DFT results

the reaction SiBr3N(CH3)2* → N(CH3)2* + SiBr3* on Si-terminated HfSi(210) (axes b < c < a) by r2SCAN+rVV10//rev-vdW-DF2 (remark: not checked against measurements) -> reaction energy (each species adsorbed separately) -1.30 eV
diamond-cubic germanium in #227, (N$_{\mathrm{Ge}}$–Al$_{\mathrm{Ge}}$) defect complex, net spin 1 μB at charge -1 and 0 μB at charge -2 by r²SCAN (remark: one charge is never the lowest (negative U); this method missed its lab check) -> transition level above valence band (-1/-2) 0.36 eV, transition level below conduction band (-1/-2) 0.09 eV
Sb-doped anatase TiO$_{2}$ (4 Sb on Ti sites and 1 Ti vacancy per 12 formula units), lowest arrangement found, stress-free, space group P1 by HSE06 on r2SCAN+rVV10 geometries (remark: not checked against measurements) -> theoretical band gap 4.34 eV
TiSi$_{2}$O$_{6}$ (amorphous), one He atom, at one cell's bottleneck, in a ring of 1 Ti, 7 Si and 8 O atoms, centred 1.73 Å from the nearest atom of the undisturbed glass, closest contact He to O 2.40 Å by r2SCAN+rVV10 (remark: not checked against measurements; a learned potential made the glass) -> barrier to permeation (highest point of the easiest path through the glass, relative to the free gas) 0.22 eV, barrier to diffusion (highest point of the easiest path through the glass, relative to the lowest site) 0.26 eV, zero-point correction to the barrier to permeation 0.04 eV
I loss from adsorbed SiH$_{2}$I$_{2}$ to give SiH$_{2}$I* and I* on the Ni/Si termination of NiSi(111) after preadsorption of 8.6 CO/nm², 1.16 nm² cell by harmonic transition-state theory on RPBE//rev-vdW-DF2 (remark: the surface itself rearranges; the layer rearranges into a higher form than its reference, and a lower one may exist) -> log10 of the backward rate constant in s⁻¹ (300 °C, per site at unit coverages) -8.3
gaseous Al(iPr-amd)I2, iPr-amd: N,N'-diisopropylacetamidinate by ωB97X-D3(BJ) -> dipole moment 6.61 D
interstitial O at the coincidence interface of RuAl(110) with O-terminated α-quartz SiO2(0001), most stable site, one solute atom per 1.26 nm², matched at 10:6 surface cells, rotated by 0°, SiO2 strained by 1.1% and -1% by r²SCAN (remark: an idealized interface, with no sites tried inside the SiO2; the partner has distorted; may not be fully relaxed; the host has moments that may be an artifact; the interface was relaxed in a higher electronic state) -> shortest O-Al distance from the solute 1.80 Å, shortest O-Ru distance from the solute 2.12 Å, Bader charge of the O solute -1.56 e, Voronoi volume of the O solute 12.9 Å³
ordered Hf$_{0.5}$Zr$_{0.5}$O$_{2}$ in #7, (H$_{\mathrm{i}}$–La$_{\mathrm{Zr}}$) defect complex, polar orthorhombic phase, Hf and Zr in alternate (001) planes, charge -2, C1 symmetry, local vibrational mode: the 2nd highest of 3 by r²SCAN -> isotope shift of the harmonic wavenumber (D in place of the defect's H) -317.9 cm-1, harmonic H/D wavenumber ratio (D in place of the defect's H) 1.368
layered hexagonal (held flat) AlN with Mg on 12.5% of the cation sites and Hf on 12.5% of the cation sites, with the dopants filling whole columns along c, stress-free, Al36Mg6Hf6N48 cell by GGA-PBEsol (remark: not checked against measurements) -> energy relative to the wurtzite phase 113.1 meV per formula unit
CH3CCH3 adsorbed on Mo/Si-terminated tetragonal MoSi2(110) by rev-vdW-DF2 (remark: this method missed its lab check) -> formation energy (against CH4(g) and H2(g)) 1.80 eV
As$_{2}$Se$_{3}$ (amorphous), one H2O molecule, at one cell's lowest site, centred 3.02 Å from the nearest atom of the undisturbed glass, closest contact H to Se 2.50 Å, at rest by r2SCAN+rVV10 (remark: a learned potential made the glass) -> Bader charge of the molecule -0.04 e, longest bond length in the molecule 0.977 Å, largest displacement of an atom of the glass 0.59 Å, strain energy of the glass 0.06 eV
α-gallium mononitride, (V$_{\mathrm{Ga}}$–Be$_{\mathrm{Ga}}$) defect complex, net spin 2 μB at charge 0 and 3 μB at charge -1 by DD-r2SCAN (remark: the same atoms are lower as another defect; may be a broken-symmetry spin state; the spin is unsure) -> transition level above valence band (0/-1) 1.36 eV, transition level below conduction band (0/-1) 2.33 eV